DFT results

[HSE06+BSE] 10H-SiC in P3m1, ε_[0001] = +1%, uniaxial: index of refraction at 589 nm (excitons included) = 2.645; vs experimental value: unstrained SiC (phase not stated): refractive index = 2.65 (powder)
[DFT-r2SCAN] ordered In0.75Al0.25As0.5P0.5 in Fmm2: bulk elastic modulus = 68 GPa
[DFT-PBEsol] Yb2O2Se in P-3m1: softest optical mode frequency at q = 0 (negative if unstable) = 94.82 cm-1
[GFN1-xTB (tight binding)] B3N2P in Imm2, (100)-plane biaxial strain: -0.5%: strain energy per atom = 0.873 meV/atom, avg. in-plane stress (+ = tension) = -3.623 GPa
[vdW-DF-C09] In4Ga3Sb3As4 in R3m: calculated band-gap energy = 0.0 eV
[DFT-r2SCAN] Rb2TeBr4I2 in C2/m: volume per atom = 39 Å3/atom
[GW (G0W0@r²SCAN)] AgBSe2 in Cc, at 4 GPa: calculated band-gap energy = 1.4 eV
[PET-OMat-S (machine-learned potential)] TaNb3V6Al2 in R3m: GH = 60.51 GPa, modulus of elasticity (Hill average) = 162.2 GPa, highest zone-center phonon frequency of the computed cell = 445.9 cm-1, mixing enthalpy with respect to R-3m Nb2V3Al and R-3m Ta2V3Al = -0.649 meV/atom, VRH Poisson's ratio = 0.340, isotropic aggregate VP = 5.816 km s⁻¹
[DFT-PBEsol] BaTiAs2 in P63/mmc, on the lattice of BaHfAs2: DOS within ~0.2 eV of EF = 0.313 states/eV per atom
[DFT-r2SCAN] BaZrO3 in I4/mcm: static k value = 52; vs experimental value: BaZrO3 (perovskite, Pm-3m): static permittivity = 40 (ceramic)
[DFT-PBEsol] SrLa in P4/nmm, on the lattice of CaLa (remark: doubtful): average electron speed at the Fermi level = 2.039 10⁵ m/s
[DFT-PBEsol] LaY2NC2 in P-3m1, -2% biaxial strain in the (0001) plane (remark: without LO-TO splitting): highest optical phonon frequency at Γ = 472 cm-1
[DFT-HSE06] CuAgCdSiTe4 in I-4: ρ = 5.710 g cm⁻³, mean NN distance = 2.616 Å, length of lattice vector a = 6.260 Å, length of lattice vector c = 12.20 Å, ⟨dNN⟩ (Cd site, 4-fold coordination) = 2.871 Å
[DFT-PBEsol] CsSnGaF6 in P1, -1.2% uniaxial strain along [001]: softest optical mode frequency at q = 0 (negative if unstable) = 45.15 cm-1
[DFT-r2SCAN] CsLiMgO2 in C2/m: length of lattice vector a = 10.94 Å, unit-cell parameter b = 3.478 Å, length of lattice vector c = 8.840 Å, ρ = 4.255 g cm⁻³, mean NN distance = 2.190 Å, ∠(a, c) of the conventional cell = 114.5 °
[DFT-PBEsol] KSnAlF6 in P1: static k value = 19
[RPA@r²SCAN] TiSiO4 in Cmmm: heat of formation = -3.0 eV/atom
[DFT-HSE06] HfZrCoNi in Amm2, (001)-plane biaxial strain: +1%: DOS within ~0.2 eV of EF = 0.641 states/eV per atom, average electron speed at the Fermi level = 3.481 10⁵ m/s, strain energy per atom = 2.128 meV/atom, avg. in-plane stress (+ = tension) = 1.998 GPa
[DFT-PBEsol] ordered PtSe0.75S0.25 in I-42m: GH = 25.14 GPa, modulus of elasticity (Hill average) = 70.69 GPa, highest zone-center phonon frequency of the computed cell = 381.8 cm-1, mixing enthalpy with respect to P42/mmc PtS and P42/mmc PtSe = 14.65 meV/atom, VRH Poisson's ratio = 0.406
[DFT-PBEsol] ScTaN2O in Ima2 (remark: doubtful): relative permittivity εr (electronic contribution, averaged over directions) = 10.63, zero-frequency electronic refractive index (directional average) = 3.261
[PET-MAD-S 1.6 (machine-learned potential)] TlGeGaF6 in P3 (remark: without LO-TO splitting): highest optical phonon frequency at Γ = 587 cm-1
[DFT-PBEsol] Rb2InBiIBr5 in P1 (remark: doubtful): relative permittivity εr (electronic contribution, averaged over directions) = 5.593, zero-frequency electronic refractive index (directional average) = 2.365
[DFT-HSE06] ordered Sr0.5Ca0.5Te in R-3m: calculated band-gap energy = 2.4 eV
[DFT-HSE06] Sc2Zr2CoNiZn2 in I4mm, at 8 GPa (remark: doubtful: the average over energy may be far from the value at the Fermi level itself, and can even change the other way): DOS within ~0.2 eV of EF = 0.489 states/eV per atom